Computed values

crystal	space group	theory	frequency of the softest zone-centre optic mode with a machine-learning interatomic potential (negative when imaginary) [cm⁻¹]	highest Γ-point phonon frequency without LO-TO splitting (machine-learning potential) [cm⁻¹]	lowest phonon frequency at cell-doubling wavevectors from a machine-learning potential (negative if imaginary) [cm⁻¹]	imaginary soft-mode frequency from an ML potential (most negative value, 0 if none) [cm⁻¹]	phonon ω_max (MLIP) [cm⁻¹]	first moment of the normalised phonon DOS from a machine-learned potential [cm⁻¹]
IrO(AsO4)	P2_12_12_1	PET-MAD, harmonic, on a structure that the potential relaxed and DFT didn't	26	810	35	0	812	398